When SnAu3Mg4 in R-3m, #166 (cell parameters taken from Mg4Au3Ga) is calculated with MS-PBEl, the D(E) averaged from about 0.2 eV below to about 0.2 eV above EF is 0.283 states/eV per atom. We ran r2SCAN on AlIn3Sr4 in Pmm2, #25 and found that its D(E) averaged from about 0.2 eV below to about 0.2 eV above EF is 0.529 states/eV per atom. We ran HSE12s on GaRh2Sc in Cmcm, #63 and found that its D(E) averaged from about 0.2 eV below to about 0.2 eV above EF is 0.367 states/eV per atom. When Sc3As2S in P-3m1, #164 is calculated with LDA+SOC, the D(E) averaged from about 0.2 eV below to about 0.2 eV above EF is 0.321 states/eV per atom.